Calculated properties

According to r2SCAN, FeCoAlB2 (Amm2) has a saturation magnetic polarisation Js of 0.57 T and a P(EF) of -53 %. According to r2SCAN, Mg4HfAg5 (P4/mmm) has a saturation magnetic polarisation Js of 0.042 T and a P(EF) of 11 %.